formula	symmetry	case	method	remark	result
ceria (CeO2)	-	Ru on Ce's site	DD-RSH-CAM	-	d_min(Ru–O), q = +4 1.67 Å; Ru displacement from the ideal lattice site, charge state +4 0.02 Å; d_min(Ru–O), q = +3 1.72 Å; Ru displacement from the ideal lattice site, charge state +3 0.22 Å; d_min(Ru–O), q = +2 1.78 Å; Ru displacement from the ideal lattice site, charge state +2 0.25 Å
Hf(NH2)F* → HfF* + NH2* on Hf/N-terminated HfN(100)	-	-	harmonic transition-state theory on r2SCAN+rVV10//rev-vdW-DF2	the same calculation in rev-vdW-DF2 missed its lab check on barriers	log10 k_fwd (s⁻¹) at 200 °C -4.4; log10 k_fwd (s⁻¹) at 300 °C -1.4; log10 k_fwd (s⁻¹) at 400 °C 0.7; log10 of the reverse rate coefficient in s⁻¹ per surface site at 300 °C, for unit coverages of the reacting species 9.9
vacant N site with F introduced at the defect near the boundary between Si3N4 and (001)-oriented Si	-	depth in a-Si3N4 = 3.7 Å, relative to interface 1	hybrid DFT (HSE06)	one site in one model; shallow levels aren't counted	charge state of lowest formation energy with EF at the silicon valence band edge 2 e; equilibrium defect charge for the Fermi level at EC of Si 0.00 e
the reaction SiHBr2* → SiHBr* + Br* on Si-terminated Mo5Si3(110)	-	-	optB88-vdW//rev-vdW-DF2	the same calculation in rev-vdW-DF2 missed its lab check	activation energy (Ea) relative to the adsorbed reactant state 0.81 eV
bare (0001) β-Si3N4	-	surface Si atom (bonded to 3 N, and to C of the adsorbate; 0.2 Å below the adsorbate-free surface's top heavy atom; one of 2 alike) beside reacted AlMe2(OiPr) (split into Al (on N), 2 × CH3 (on Si) and C3H7O (on Si)), surface concentration Γ = 0.67 nm⁻²	HSE06 ΔSCF on r2SCAN+rVV10 geometries	its lab check passed, but had no case like this; the surface is metastable, as it has a lower form; other products may be lower	BE(Si 2p3/2) relative to E_vac of the surface prior to adsorption (single-line experimental calibration) 106.95 eV; XPS chemical shift of Si 2p3/2 from the substrate component 0.14 eV
amorphous Ga-Zn-O with Ga:Zn = 1:1	-	Ga atom (bonded to 4 O at 1.84 to 1.91 Å) (the lower in coupling of 2 such), non-defective cell, melt-quench realization 8	HSE06 on r2SCAN geometries	such values missed their lab check; a learned potential made the glass	nuclear quadrupole coupling constant C_Q of ⁷¹Ga -22.6 MHz
SiO2(101) (α-cristobalite, 4.9 single silanols/nm²)	-	reaction O-Ge(OMe)3* + H2O → O-Ge(OH)(OMe)2* + MeOH (co-reactant's ligand exchange; following O-H* + Ge(OMe)4 → O-Ge(OMe)3* + MeOH; the grafted Ge is bonded to one O of the surface), in-plane supercell area of 1.63 nm²	transition-state theory on r2SCAN+rVV10	this method missed its lab check on barriers; a higher saddle may lie on the way; the products lie above the transition state	log10 of the number of barrier crossings per second per free site from the gas at 1 Torr and 100 °C 1.3; log10 of the number of barrier crossings per second per free site from the gas at 1 Torr and 200 °C 1.4; log10 of the number of barrier crossings per second per free site from the gas at 1 Torr and 300 °C 1.5; log10 of the number of barrier crossings per second per free site from the gas at 1 Torr and 400 °C 1.7; log_10 k(100 °C) for barrier crossing by the adsorbed reactant (k in s⁻¹) 2.7; log_10 k(200 °C) for barrier crossing by the adsorbed reactant (k in s⁻¹) 4.9
wurtzite AlN	P63mc	Ga on Al's site next to Li on Al's site, charge -2	DFT (r2SCAN)	-	net Bader charge of one nitrogen atom located 1.2 Å from the centre of the defect -2.13 e; net Bader charge of one nitrogen atom located 2.1 Å from the centre of the defect -2.22 e; avg. Bader charge (2 N sites, 2.6 Å from defect center) -2.37 e; avg. Bader charge (4 Al sites, 2.7 Å from defect center) 2.41 e; avg. Bader charge (2 N sites, 3.1 Å from defect center) -2.23 e; net Bader charge of one nitrogen atom located 3.4 Å from the centre of the defect -2.37 e
RuSi	Pm-3m	in biaxial tension in (110), equal strains in the plane, free along its normal	DFT (r2SCAN)	run without spin, though a magnetic state lies lower at the highest stress; past the first instability in r2SCAN	out-of-plane strain at 6% biaxial strain -4.9 %; out-of-plane strain at 8% biaxial strain -6.5 %; out-of-plane strain at 10% biaxial strain -8.2 %; out-of-plane strain at 12% biaxial strain -10.0 %; out-of-plane strain at 14% biaxial strain -12.0 %
H:Si(100)-2×1 with both atoms of every dimer singly terminated	-	reaction Si-H* + Ti(NMe2)4 → Si-NMe2* + TiH(NMe2)3 (ligand's swap with surface hydrogen), in-plane supercell area of 1.18 nm²	RPBE//r2SCAN+rVV10	not checked against measurements	forward barrier, largest rise from a minimum to a saddle point 1.81 eV; E(TS) − E(separated reactants) 2.26 eV; ΔE‡_rev, largest minimum-to-saddle increase 0.33 eV; effective barrier with desorption included (largest climb from any state to a later one along the reaction path) 2.26 eV
RhSi	Pnma	Cd_Si defect	PBEsol on r2SCAN geometries	not checked against measurements	defect formation energy of dissolved Cd, chemical potentials fixed by bulk Cd and bulk Si 2.79 eV
amorphous In-Ga-Zn oxide (In:Ga:Zn = 1:3:6)	-	Ga atom (bonded to 4 O; 3.51 Å from the defect) at an O vacancy (charge +2; the missing O was bonded to 2 Ga and 1 Zn; nearest metals Ga at 1.6 Å, Ga at 2.0 Å, Zn at 2.4 Å, Ga at 3.3 Å and Zn at 3.3 Å)	DFT (r2SCAN)	not checked against measurements; a learned potential made the glass; includes a lasting rearrangement of the glass; without the cell's charged background, about 0.2 eV higher per unit of positive charge; with the core hole its sign may differ	initial-state gallium 1s core-electron binding energy minus its mean value in the film without defects -0.49 eV; Ga 1s binding energy shift without final-state effects, relative to the same atom in the absence of the defect 0.04 eV
adsorbed SiH4 on dmap-precovered (1.9 nm⁻²) Ni/Si-terminated NiSi(111)	-	1.54 nm² cell, dmap: 1-dimethylamino-2-propoxide	RPBE//rev-vdW-DF2	the same calculation in rev-vdW-DF2 missed its lab check on clean surfaces; an adsorbed state may be short-lived; the layer has a lower arrangement that the search missed	adsorption energy E_ads (negative = bound) 0.09 eV
ScAl	Pm-3m	Ir diffusion by exchange with a vacancy, substituting for Sc, as a complex with a vacant Sc site	optB86b-vdW on r2SCAN geometries	the same calculation in r2SCAN missed its lab check; may not be converged with the cell's size	activation energy of diffusion at a fixed vacancy concentration 1.09 eV
an O vacancy near the interface of amorphous Y2O3 on amorphous SiO2	-	5.6 Å into the amorphous SiO2 from interface 1, at a site bonded to 2 Si	DFT (r2SCAN)	one site in one model; includes a wider rearrangement of the stack; an unsure charge correction; the same calculation in HSE06 missed its lab check	(+2/0) charge transition level above the a-Y2O3 VBM 0.96 eV
amorphous In-Zn-O with In:Zn = 1:1	-	O atom (of a hydroxyl; neighbours Zn at 2.04 Å (which has 4 O), Zn at 2.12 Å (4 O), In at 2.36 Å (5 O); H at 0.974 Å; 0.97 Å from the defect) at interstitial H (charge -1; as a hydroxyl; nearest metals Zn at 2.3 Å, Zn at 2.5 Å, In at 2.8 Å, Zn at 3.3 Å and In at 3.3 Å)	LAK ΔSCF on r2SCAN geometries	a learned potential made the glass; it may ionize in a larger cell; metals trap two of the electrons, and in HSE06 such forms are almost never as stable as charge +1; without the cell's charged background, about 0.2 eV higher per unit of positive charge	O 1s core-level binding energy shift relative to the O average in the defect-free film 1.60 eV
Si dopant at the fcc-Cu Σ19[1-10](331) STGB	-	one solute per 1.11 nm² of GB, occupying the most loosely packed Cu site	DFT (r2SCAN)	this method missed its lab check	segregation energy from substitutional solution in bulk copper (negative when the solute is bound) -0.10 eV
H loss from adsorbed H2O to give OH* and H* on Ir(111) after preadsorption of 1.9 C5H5 per nm²	-	in-plane cell area 1.61 nm²	r2SCAN+rVV10//rev-vdW-DF2	the same calculation in rev-vdW-DF2 missed its lab check on clean surfaces' barriers; the layer has a lower arrangement that the search missed; counts from the reactant's rearranged layer; the top may be too high, as its layer is in a higher form than the reactant's; it binds differently on the clean surface; the clean surface's cell may differ in width	TS energy shift, covered minus clean surface, gas-referenced 0.09 eV
V2N	P-31m	Be_V defect, element-rich limits at μi = μi(pure element) or where a vacancy formation energy reaches zero, other compounds neglected	RPBE on r2SCAN geometries	not checked against measurements	Be impurity formation energy in the V-rich limit, referenced to bulk Be 1.71 eV; Be impurity formation energy in the N-rich limit, referenced to bulk Be 0.44 eV
gas-phase dissociation Co(CO)2(NO)(py)⁺ → Co(CO)(NO)(py) + CO⁺	-	py: pyridine	ωB97M-V//ωB97X-D3(BJ)	not checked against measurements; spin-contaminated	fragmentation energy at 0 K 8.85 eV
monoclinic ZrO2	-	Ta_Zr–Y_Zr, charge +1, spin 1/2, about C1 symmetry, nucleus: O with 3 Zr at 2.03 to 2.18 Å, 2.77 Å from the atom with the most spin	hybrid DFT (HSE06)	-	p-orbital spin population in the atom's PAW sphere 0.050 electrons
tetragonal (P42/nmc) ZrO2 with Ba on 6.25% of the cation sites and compensating vacancies on 3.12% of the O sites	-	clamped to the polar phase's (111) plane at 0% biaxial strain, in its own lowest orientation, one quasi-random Zr30Ba2O62 cell	r2SCAN+rVV10	this method missed its lab check; the tetragonal cell is distorted, and is tetragonal only on average	energy difference from the polar Pca2_1 film, E − E_film(Pca2_1) -13.7 meV per formula unit
cubic ZnS	-	C_Zn defect	DFT (r2SCAN)	-	C site-projected magnetic moment inside the PAW augmentation sphere, defect charge -1 0.40 μB
amorphous indium gallium zinc oxide with an atomic ratio of In:Ga:Zn = 1:2:1	-	Ga atom (bonded to 5 O; 3.25 Å from the defect) at interstitial H (charge -1; as H on metal; nearest metals Ga at 1.6 Å, Zn at 2.2 Å, Zn at 2.6 Å, Ga at 3.1 Å and Ga at 3.2 Å)	DFT (r2SCAN)	not checked against measurements; a learned potential made the glass; usually not the lowest form at this charge; includes a lasting rearrangement of the glass; without the cell's charged background, about 0.2 eV higher per unit of positive charge; with the core hole its sign may differ	initial-state gallium 1s core-electron binding energy minus its mean value in the film without defects -0.28 eV; Ga 1s binding energy shift without final-state effects, relative to the same atom in the absence of the defect -0.36 eV